Computed values

We ran HISS on YCd₂BiO₆ (space group R3, rhombohedral) and found that its elastic stiffness constant C13 is 110.0 GPa, its elastic stiffness constant C33 is 200.8 GPa, its elastic stiffness constant C44 is 70.81 GPa, its Poisson's ratio (Voigt–Reuss–Hill average) is 0.316, its aggregate compressional wave velocity V_P is 5.751 km/s and its transverse elastic wave velocity in the polycrystal is 2.985 km/s.
We ran HISS on VRuCu2 (space group P4/mmm) and found that its elastic stiffness constant C13 is 136.8 GPa, its elastic stiffness constant C33 is 288.5 GPa, its elastic stiffness constant C44 is 108.6 GPa and its Poisson's ratio (Voigt–Reuss–Hill average) is 0.354.
When HfPdAl₂ (space group P4/mmm, tetragonal) is calculated with GGA-PBEsol, the elastic stiffness constant C13 is 100.4 GPa, the elastic stiffness constant C33 is 191.7 GPa, the elastic stiffness constant C44 is 92.92 GPa, the direction-averaged Drude plasma frequency is 5.278 eV, the Drude ħω_p (ab-plane component) is 5.371 eV and the c-axis Drude plasma frequency is 5.086 eV.
When Li4BaSb2 (space group R-3m) is calculated with GGA-PBEsol, the elastic stiffness constant C13 is 10.11 GPa, the elastic stiffness constant C33 is 68.21 GPa, the elastic stiffness constant C44 is 18.37 GPa, the Poisson's ratio (Voigt–Reuss–Hill average) is 0.189, the aggregate compressional wave velocity V_P is 3.972 km/s and the transverse elastic wave velocity in the polycrystal is 2.459 km/s.
We ran GGA-PBEsol on Ti₂NbIn (space group P4/mmm, tetragonal) and found that its elastic stiffness constant C13 is 88.41 GPa, its elastic stiffness constant C33 is 167.5 GPa, its elastic stiffness constant C44 is 69.77 GPa, its direction-averaged Drude plasma frequency is 4.457 eV, its Drude ħω_p (ab-plane component) is 4.976 eV and its c-axis Drude plasma frequency is 3.173 eV.
We ran rVV10 on Bi₄As₂S₃ (space group P3̄m1, trigonal) and found that its elastic stiffness constant C13 is 27.50 GPa, its elastic stiffness constant C33 is 53.85 GPa, its elastic stiffness constant C44 is 29.65 GPa and its Poisson's ratio (Voigt–Reuss–Hill average) is 0.244.
When V2MoCu (space group P4/mmm) is calculated with GGA-PBEsol, the elastic stiffness constant C13 is 188.3 GPa, the elastic stiffness constant C33 is 283.8 GPa, the elastic stiffness constant C44 is 119.2 GPa, the Poisson's ratio (Voigt–Reuss–Hill average) is 0.328, the aggregate compressional wave velocity V_P is 6.274 km/s and the transverse elastic wave velocity in the polycrystal is 3.175 km/s.
When YAuSi (space group P6̄m2, hexagonal) is calculated with GGA-PBEsol, the elastic stiffness constant C13 is 86.15 GPa, the elastic stiffness constant C33 is 73.44 GPa, the elastic stiffness constant C44 is 63.69 GPa, the direction-averaged Drude plasma frequency is 4.953 eV, the Drude ħω_p (ab-plane component) is 3.842 eV and the c-axis Drude plasma frequency is 6.638 eV.
We ran GGA-PBEsol on LaAuGa₂ (space group R3̄m, rhombohedral) and found that its elastic stiffness constant C13 is 54.79 GPa, its elastic stiffness constant C33 is 94.11 GPa, its elastic stiffness constant C44 is 49.90 GPa, its direction-averaged Drude plasma frequency is 4.449 eV, its Drude ħω_p (ab-plane component) is 4.765 eV and its c-axis Drude plasma frequency is 3.735 eV.
When Ir3Cu (space group R-3m) is calculated with r²SCAN, the elastic stiffness constant C13 is 174.6 GPa, the elastic stiffness constant C33 is 526.8 GPa, the elastic stiffness constant C44 is 126.9 GPa, the Poisson's ratio (Voigt–Reuss–Hill average) is 0.274, the aggregate compressional wave velocity V_P is 5.226 km/s and the transverse elastic wave velocity in the polycrystal is 2.916 km/s.
When In₂Al₅As₇ (space group I4̄m2, tetragonal) is calculated with GGA-PBEsol, the elastic stiffness constant C13 is 51.52 GPa, the elastic stiffness constant C33 is 96.82 GPa, the elastic stiffness constant C44 is 45.44 GPa, the Poisson's ratio (Voigt–Reuss–Hill average) is 0.278, the estimated Vickers hardness (empirical correlation) is 5.302 GPa and the aggregate compressional wave velocity V_P is 5.121 km/s.
When NbPt2Al (space group P4/mmm) is calculated with GGA-PBEsol, the elastic stiffness constant C13 is 209.2 GPa, the elastic stiffness constant C33 is 290.0 GPa, the elastic stiffness constant C44 is 134.4 GPa, the direction-averaged Drude plasma frequency is 5.721 eV, the Drude ħω_p (ab-plane component) is 6.023 eV and the c-axis Drude plasma frequency is 5.062 eV.
We ran r²SCAN on Sr₃Ag₂Cd₂P₄ (space group P3̄m1, trigonal) and found that its elastic stiffness constant C13 is 30.14 GPa, its elastic stiffness constant C33 is 89.74 GPa, its elastic stiffness constant C44 is 33.48 GPa, its Poisson's ratio (Voigt–Reuss–Hill average) is 0.239, its aggregate compressional wave velocity V_P is 4.601 km/s and its transverse elastic wave velocity in the polycrystal is 2.694 km/s.
When HfCoP (space group P6̄m2, hexagonal) is calculated with GGA-PBEsol, the elastic stiffness constant C13 is 139.6 GPa, the elastic stiffness constant C33 is 223.3 GPa, the elastic stiffness constant C44 is 103.9 GPa, the Poisson's ratio (Voigt–Reuss–Hill average) is 0.311, the aggregate compressional wave velocity V_P is 5.464 km/s and the transverse elastic wave velocity in the polycrystal is 2.862 km/s.
We ran GGA-PBEsol on Ti₅MoN₆ (space group P6̄2m, hexagonal) and found that its elastic stiffness constant C13 is 104.5 GPa, its elastic stiffness constant C33 is 783.0 GPa, its elastic stiffness constant C44 is 151.6 GPa, its maximum site-projected spin moment is 0.349 μB, its Poisson's ratio (Voigt–Reuss–Hill average) is 0.238 and its aggregate compressional wave velocity V_P is 9.426 km/s.
We ran HSE on CdB2SiO6 (space group R-3) and found that its elastic stiffness constant C13 is 95.97 GPa, its elastic stiffness constant C33 is 196.8 GPa, its elastic stiffness constant C44 is 47.63 GPa, its Poisson's ratio (Voigt–Reuss–Hill average) is 0.293, its aggregate compressional wave velocity V_P is 7.798 km/s and its transverse elastic wave velocity in the polycrystal is 4.221 km/s.
When MgAg₂TiSe₄ (space group I4̄, tetragonal) is calculated with GGA-PBEsol, the elastic stiffness constant C13 is 50.49 GPa, the elastic stiffness constant C33 is 63.08 GPa, the elastic stiffness constant C44 is 11.20 GPa, the Poisson's ratio (Voigt–Reuss–Hill average) is 0.417, the aggregate compressional wave velocity V_P is 3.712 km/s and the transverse elastic wave velocity in the polycrystal is 1.402 km/s.
When MgScTi (space group I4mm, tetragonal) is calculated with GGA-PBEsol, the elastic stiffness constant C13 is 48.88 GPa, the elastic stiffness constant C33 is 85.90 GPa, the elastic stiffness constant C44 is 58.68 GPa, the direction-averaged Drude plasma frequency is 2.781 eV, the Drude ħω_p (ab-plane component) is 3.057 eV and the c-axis Drude plasma frequency is 2.122 eV.
We ran HISS on YScIn₂N₄ (space group P4mm, tetragonal) and found that its elastic stiffness constant C13 is 143.4 GPa, its elastic stiffness constant C33 is 346.2 GPa, its elastic stiffness constant C44 is 152.3 GPa, its Poisson's ratio (Voigt–Reuss–Hill average) is 0.236, its aggregate compressional wave velocity V_P is 7.323 km/s and its transverse elastic wave velocity in the polycrystal is 4.304 km/s.
We ran r²SCAN on Co₅Al₄Ge (space group P4/mmm, tetragonal) and found that its elastic stiffness constant C13 is 137.5 GPa, its elastic stiffness constant C33 is 307.5 GPa, its elastic stiffness constant C44 is 126.2 GPa, its maximum site-projected spin moment is 0.755 μB, its Poisson's ratio (Voigt–Reuss–Hill average) is 0.271 and its aggregate compressional wave velocity V_P is 6.782 km/s.
When RbNaLi₂S₂ (space group P4mm, tetragonal) is calculated with GGA-PBEsol, the elastic stiffness constant C13 is 16.44 GPa, the elastic stiffness constant C33 is 31.37 GPa, the elastic stiffness constant C44 is 8.71 GPa, the Poisson's ratio (Voigt–Reuss–Hill average) is 0.266, the aggregate compressional wave velocity V_P is 4.246 km/s and the transverse elastic wave velocity in the polycrystal is 2.398 km/s.
When B₄P₂AsSb (space group P4̄m2, tetragonal) is calculated with HISS, the elastic stiffness constant C13 is 73.48 GPa, the elastic stiffness constant C33 is 322.9 GPa, the elastic stiffness constant C44 is 166.6 GPa, the Poisson's ratio (Voigt–Reuss–Hill average) is 0.139, the estimated Vickers hardness (empirical correlation) is 22.31 GPa and the aggregate compressional wave velocity V_P is 8.659 km/s.
We ran GGA-PBEsol on Ti₂SiGeO₈ (space group I4̄m2, tetragonal) and found that its elastic stiffness constant C13 is 172.2 GPa, its elastic stiffness constant C33 is 408.4 GPa, its elastic stiffness constant C44 is 93.54 GPa, its Poisson's ratio (Voigt–Reuss–Hill average) is 0.325, its aggregate compressional wave velocity V_P is 8.836 km/s and its transverse elastic wave velocity in the polycrystal is 4.496 km/s.
When Ge₂Y₂S₅ (space group P3̄m1, trigonal) is calculated with LDA, the elastic stiffness constant C13 is 26.40 GPa, the elastic stiffness constant C33 is 67.22 GPa, the elastic stiffness constant C44 is 15.45 GPa and the Poisson's ratio (Voigt–Reuss–Hill average) is 0.279.